| formula | space group | method | result |
|---|---|---|---|
| Rb3Y2ScSe3S3 | C2/m, monoclinic | r2SCAN | bulk modulus B0 44 GPa |
| Hg2CdSe2S | Cmc21, orthorhombic | r²SCAN+rVV10 | mass per unit volume 7.05 g/cm^3; decomposition energy ΔEd (compound minus competing phases) 39 meV per atom; atomization energy per atom 2.27 eV atom⁻¹ |
| MnAu7 | Fm-3m, cubic | r2SCAN | net magnetization 0.00 Bohr magnetons per atom |
| Y3N2 | R-3m, rhombohedral | r²SCAN+D4 | net magnetization 0.00 Bohr magnetons per atom |